Calculated properties

[DFT (r2SCAN)] amorphous 2:1:3 indium-gallium-zinc oxide, O atom (bonded to 1 In, 1 Ga and 2 Zn; 3.70 Å from the defect) at an O vacancy holding two H (charge +2; as one H on metal and a hydroxyl; the missing O was bonded to 1 In and 3 Zn; nearest metals Zn at 1.7 Å, Zn at 2.2 Å, Zn at 2.2 Å, In at 2.5 Å and Zn at 3.0 Å) (remark: such values missed their lab check; a learned potential made the glass): ¹⁷O QCC (C_Q) = -3.15 MHz, η (EFG) = 0.64
[LAK] C_O in the TiN(001)/m-HfO2(010)/TiN(001) stack, mixed Hf/Ti site (3 Hf, 1 Ti), 2.2 Å from the electrode's outermost plane at interface 1, 9.4×10¹³ cm⁻² (remark: one site in one model; includes another atom's leaving its site; includes a wider rearrangement of the stack; only its sign was checked against measurements): shift of the metal/oxide barrier for electrons (positive toward higher effective work function) = 0.14 eV